Formula & Space group & Functional & Bulk modulus [GPa] \\
\hline
Mo3Co3Ni2 & Pmm2 & PBEsol & 247 \\